{"formula": "trigonal Cd2MgSTe2 (11-20) surface", "sg": "P3m1, no. 156", "case": "8.8 Å film", "xc": "r2SCAN", "E_vac − E_CBM [eV]": 3.79}
{"formula": "monoclinic AuCsSe2S (001) surface", "sg": "C2/c, no. 15", "case": "7.0 Å film", "xc": "r2SCAN", "E_vac − E_CBM [eV]": 3.11}
{"formula": "orthorhombic GdLiO2 (100) surface", "sg": "Pnma, no. 62", "case": "11.3 Å film", "xc": "PBEsol", "E_vac − E_CBM [eV]": 2.54}
{"formula": "cubic ZrRb2Br6 (111) surface", "sg": "Fm-3m, no. 225", "case": "18.4 Å film", "xc": "LDA", "E_vac − E_CBM [eV]": 3.81}
{"formula": "monoclinic ZnLiNaSe2 (001) surface", "sg": "C2/m, no. 12", "case": "7.9 Å film", "xc": "optB88-vdW", "E_vac − E_CBM [eV]": 2.94}
{"formula": "hexagonal CaHSBr (11-20) surface", "sg": "P63mc, no. 186", "case": "10.8 Å film", "xc": "TASK", "E_vac − E_CBM [eV]": 0.81}
{"formula": "orthorhombic Hg2Cd3Te5 (100) surface", "sg": "Imm2, no. 44", "case": "9.2 Å film", "xc": "HSE06", "E_vac − E_CBM [eV]": 3.85}
{"formula": "orthorhombic PbInClI2", "sg": "Cmcm, no. 63", "case": "2D sheet, 2 layers", "xc": "SOGGA", "E_vac − E_CBM [eV]": 3.20}
{"formula": "monoclinic Sb6S2Te7 (110) surface", "sg": "C2/m, no. 12", "case": "8.2 Å film", "xc": "GAM", "E_vac − E_CBM [eV]": 4.20}
{"formula": "rhombohedral Ga5N2PAs2 (11-20) surface", "sg": "R3m, no. 160", "case": "7.3 Å film", "xc": "WC", "E_vac − E_CBM [eV]": 4.11}
{"formula": "monoclinic AuYSrSe3 (010) surface", "sg": "P21/m, no. 11", "case": "4.1 Å film", "xc": "PBEsol", "E_vac − E_CBM [eV]": 3.70}
{"formula": "monoclinic RuSe2", "sg": "C2/m, no. 12", "case": "2D sheet, 3 layers", "xc": "r²SCAN+rVV10", "E_vac − E_CBM [eV]": 4.46}